Computed values

r2SCAN+rVV10 gives the reaction Si-O-H* + SiH3(NiPr2) → Si-O-SiH3* + HNiPr2 (next cycle's ligand exchange; following O-H* + SiCl4 → O-SiCl3* + HCl and then O-SiCl3* + H2O → O-SiCl2(OH)* + HCl and then O-SiCl2(OH)* + H2O → O-SiCl(OH)2* + HCl and then O-SiCl(OH)2* + H2O → O-Si(OH)3* + HCl; the grafted Si is bonded to one O of the surface) on α-cristobalite SiO2(101) surface with 4.9 single silanol groups/nm² (slab area 1.63 nm² per cell) (remark: not checked against measurements) an energy change on reactant adsorption (adsorbed minus separated) of -0.89 eV, a ΔE from infinitely separated reactants to infinitely separated products of -0.63 eV and an E(separated products) − E(separated reactants) at the best site found of -0.79 eV.
r2SCAN+rVV10 gives the ligand transfer F* + Zn(C2H5)2 → C2H5* + ZnF(C2H5), which hands C2H5 to a top Al atom (originally bonded to 6 F) on alpha-AlF3 (01-12), 6-fold coordinated site (1.92 nm^2 surface supercell) (remark: not checked against measurements) an energy of adsorption before the reaction step (negative if bound) of -1.32 eV and a ΔEr from isolated reactants to desorbed products of 0.88 eV.